First-principles data

Crystal, Symmetry, System, Method, Result
hexagonal boron nitride, -, "ε_biax = +2% in the (0001) plane, all other strains zero", non-SCC DFTB+LJ (tight binding), electron effective mass 0.61 m_0
ordered HgS0.5Se0.25Te0.25, #156, -, Stillinger-Weber (force field), G_VRH 17.96 GPa; Hill Young's modulus E_H 48.56 GPa; elastic constant C11 76.49 GPa; elastic constant C12 43.17 GPa; elastic constant C13 41.09 GPa; elastic constant C33 88.13 GPa